compound	space group	system	method	remark	result
baddeleyite-type HfO<sub>2</sub>	-	interstitial Ti (Ti<sub>i</sub>), net spin 0 μB at charge +4 and 1 μB at charge +3	DD-r2SCAN	the host also self-traps holes; such values missed their lab check	emission bandwidth at 0 K for hole capture by a center of charge +3 0.51 eV
beta-N<sub>4</sub>Si<sub>3</sub>	P6<sub>3</sub>/m	interstitial Ir (Ir<sub>i</sub>), net spin 1 μB at charge 0 and 0 μB at charge -1	HSE06 hybrid DFT	such values missed their lab check	emission FWHM at 0 K for electron capture in charge state 0 0.47 eV
wurtzite GaN	-	Ga monovacancy (V<sub>Ga</sub>), net spin 1 μB at charge -2 and 0 μB at charge -3	r2SCAN meta-GGA	such values missed their lab check	emission bandwidth at 0 K for hole capture by a center of charge -3 0.29 eV
c-Si	-	interstitial Zr (Zr<sub>i</sub>), net spin 2 μB at charge +2 and 3 μB at charge +1	DD-r2SCAN	the spin is unsure; such values missed their lab check	emission FWHM at 0 K for electron capture in charge state +2 0.10 eV; emission bandwidth at 0 K for hole capture by a center of charge +1 0.11 eV
alpha-quartz SiO2	P3221	As on Si's site next to a vacancy of O, net spin 0 μB at charge +1 and 1 μB at charge 0, in a metastable form at charge +1	r2SCAN meta-GGA	such values missed their lab check	emission FWHM at 0 K for electron capture in charge state +1 0.57 eV; emission bandwidth at 0 K for hole capture by a center of charge 0 0.57 eV
α-Al<sub>2</sub>O<sub>3</sub>	R-3c	substitutional P impurity at the Al site (P<sub>Al</sub>), net spin 1 μB at charge +1 and 0 μB at charge 0	r2SCAN meta-GGA	one charge is never the lowest (negative U); such values missed their lab check	emission FWHM at 0 K for electron capture in charge state +1 0.89 eV; emission bandwidth at 0 K for hole capture by a center of charge 0 0.78 eV
4H-SiC	P63mc	interstitial B, net spin 1 μB at charge +2 and 0 μB at charge +1	r2SCAN meta-GGA	such values missed their lab check	emission FWHM at 0 K for electron capture in charge state +2 0.37 eV